According to r2SCAN+U, Na₃FeRh₂O₆ (sodium iron rhodium oxide) (C2/m) has a nearest neighbours (Fe–O) of 2.06 Å, a nearest neighbours (Rh–O) of 2.07 Å and a nearest neighbours (Na–O) of 2.35 Å.